DFT results

dication [Pd(OH)2(H2O)4]²⁺ in water, octahedral, spin multiplicity 1 by B3LYP-D4/C-PCM with no outer waters -> r(Pd-OH) 1.926 Å, shortest Pd–OH2 bond length 2.009 Å, longest Pd–O(aqua) distance 2.106 Å